DFT results

DFT (r2SCAN) predicts that TaNbPt3 in Cmcm (remark: without LO-TO splitting) has a highest optical phonon frequency at Γ of 239 cm⁻¹.